Compound, System, Theory, Remark, Result
"hydroxylated monoclinic HfO2(001), with 7.6 bridging OH per nm²", "reaction O-H* + AlMe2(OiPr) → O-AlMe(OiPr)* + CH4 (first ligand exchange), 1.06 nm² surface cell", HSE06-D3(BJ)//r2SCAN+rVV10, not checked against measurements, "adsorption energy E_ads of the reactant (negative = exothermic) -2.94 eV; energy of the separated products relative to the separated reactants -2.75 eV; reaction energy at the best site found, after byproduct desorption and relative to the separated reactants -4.36 eV; ΔE_rxn from separated reactants to products still adsorbed on the surface -2.98 eV; energy change on desorption of the product molecule (adsorbed → gas) 0.23 eV"
clean Mo(110) surface, "surface Mo atom (bonded to 10 Mo, and to Ga of the adsorbate; 0.1 Å above the adsorbate-free surface's top heavy atom; one of 3 alike) beside reacted GaCl3 (split into Ga (on Mo) and 3 × Cl (on Mo)), θ = 0.89 nm⁻²", r2SCAN on r2SCAN+rVV10 geometries, other products may be lower, "Bader charge on Mo in the ground state 0.04 e; final-state partial charge on Mo from Bader analysis, including the charge of the core hole -0.40 e; range of initial-state Mo 3d5/2 core-level shifts among like atoms (max − min) 0.26 eV"
clean Ru(0001) surface, "surface Ru atom (bonded to 9 Ru, and to S of the adsorbate; level with the adsorbate-free surface's top heavy atom) beside reacted thiophene (rearranged), θ = 0.99 nm⁻²", PBEsol ΔSCF on r2SCAN+rVV10 geometries, "its lab check passed, but had no case like this; other products may be lower", ruthenium 3d5/2 electron binding energy below the Fermi level after calibration against a single experimental peak 279.78 eV; Ru 3d5/2 binding energy shift relative to the substrate peak -0.22 eV
gas-phase dissociative ionization e⁻ + Si(OH)(OEt) → Si(OEt) + OH⁺ + 2 e⁻, -, B2GP-PLYP-D3(BJ)//ωB97X-D3(BJ), not checked against measurements, thermodynamic threshold (T = 0 K) 18.20 eV